Calculated properties

With a dielectric-dependent hybrid+SOC, we obtain for KNbO3/K0.5Na0.5SbO3 on K0.5Na0.5SbO3(001) (remark: this method failed a lab check: barrier for electrons) a conduction band discontinuity ΔE<sub>c</sub> (positive if higher in K<sub>0.5</sub>Na<sub>0.5</sub>SbO<sub>3</sub>) of -0.992 eV.
Calculations on face-centered cubic Pt(100) on NaCl-type HgPo(100) with r2SCAN+rVV10 yield an interfacial work of separation of 2.78 J m⁻², a shortest interatomic distance across the interface of 2.67 Å and a contact potential difference of 1.07 eV.